PBEsol on HSE06 geometries gives a complex of magnesium-site sodium and magnesium-site sodium in magnesium oxide (charge 0, spin 1, about D2h symmetry, nucleus: Mg with 6 O at 2.07 to 2.20 Å, 4.5 Å from the atom with the most spin, mean of 4 alike) (remark: HSE06, which gave the structure, may spread the hole too far; not a gapped ground state in this method; the isotropic part lacks core polarization) an isotropic ²⁵Mg hyperfine coupling a of 0.39 MHz and an axial ²⁵Mg hyperfine coupling b (A∥ = a + 2b) of -0.07 MHz.